Simulation summary

ZnHfN (Pc, no. 7) by DFT (r2SCAN) => formation enthalpy -1.22 eV/atom